Computed values

According to r²SCAN, the (001) surface of SrW2O6 in C2/m has a γ$_{surf}$ of 0.9 J/m². According to r²SCAN, In1 Ni2 Sc6(100) in Immm (spin polarization neglected) has a γ$_{surf}$ of 1.4 J/m². According to r²SCAN, ordered ScSe$_{0.25}$S$_{0.75}$(201) in Cmmm has a γ$_{surf}$ of 0.6 J/m². According to r²SCAN, Al1 Lu3 O6(11$\bar{2}$3) in R$\bar{3}$ has a γ$_{surf}$ of 1.5 J/m². At the r²SCAN+rVV10 level, As2 S1 Se2(201) in C2/m shows a γ$_{surf}$ of 0.2 J/m². According to r²SCAN, Hf1 N6 Zr5(10$\bar{1}$) in C2/m has a γ$_{surf}$ of 1.6 J/m². At the r²SCAN level, the (111) surface of Pd15PtCd4 in P4/mmm shows a γ$_{surf}$ of 1.6 J/m². According to r²SCAN+rVV10, the (100) surface of BaSeF in Cmce has a γ$_{surf}$ of 0.6 J/m². According to r²SCAN, Cr2 N6 Th3(105) in I4/mmm has a γ$_{surf}$ of 1.5 J/m². According to r²SCAN, La1 Rh2 Ti2(103) in I4/mmm has a γ$_{surf}$ of 1.5 J/m². At the r²SCAN level, the (100) surface of Sc2Ni2Sn in P4/mbm (no spin) shows a γ$_{surf}$ of 1.5 J/m². At the r²SCAN+rVV10 level, I2 Se2(110) in Aea2 shows a γ$_{surf}$ of 0.2 J/m². According to r²SCAN, In1 Mg2(10$\bar{1}$1) in P$\bar{6}$2m has a γ$_{surf}$ of 0.6 J/m². According to r²SCAN, Fe5 Hf6 Tc1(110) in Immm (spin polarization neglected) has a γ$_{surf}$ of 2.9 J/m². At the r²SCAN level, ordered Mg$_{0.75}$Zn$_{0.25}$S(010) in Pmn2$_{1}$ shows a γ$_{surf}$ of 0.6 J/m². At the r²SCAN+U level, the (211) surface of MnRh2O4 in Fd-3m (remark: may be polar) shows a γ$_{surf}$ of 1.8 J/m². According to r²SCAN, Al4 Co2 Mn1(0001) in R$\bar{3}$m has a γ$_{surf}$ of 1.9 J/m². According to r²SCAN+rVV10, S1 Se1 Tl1(110) in C2/c (remark: perhaps lowered by a distortion) has a γ$_{surf}$ of 0.2 J/m². At the r²SCAN+D4 level, the (201) surface of dimorphite (As4S3) in Pnma shows a γ$_{surf}$ of 0.1 J/m². According to r²SCAN, Ni3 Rh4(105) in I4/mmm has a γ$_{surf}$ of 2.1 J/m². At the r²SCAN level, Ge5 Mn12(10$\bar{1}$7) in R32 shows a γ$_{surf}$ of 1.4 J/m². At the r²SCAN+rVV10 level, the (001) surface of Cd2Pb2Sb3P in C2 shows a γ$_{surf}$ of 0.5 J/m². At the r²SCAN level, the (103) surface of Th2N2Te in I4/mmm shows a γ$_{surf}$ of 0.9 J/m². According to r²SCAN, Co1 K1 N1(021) in P2$_{1}$/c (remark: may be polar) has a γ$_{surf}$ of 0.4 J/m².